Calculations on AuHg8As15 (space group Cm) with r2SCAN+rVV10 yield a cell volume per atom of 23.5 Å³/atom.

With DFT-r2SCAN, we obtain for D022 ZrAl3 a magnetization M of 0.00 μB/atom.

With DFT-r2SCAN, we obtain for Ta8B11 (space group Imm2, orthorhombic) a shear elastic modulus of 230 GPa and an E-modulus of 551 GPa.

Calculations on a (100) slab of ordered CdTe0.5Se0.5 (space group P-4m2, tetragonal) with DFT-r2SCAN yield a depth of the conduction band minimum below the vacuum level in semilocal DFT of 4.75 eV and a depth of the valence band maximum below the vacuum level in semilocal DFT of 5.68 eV.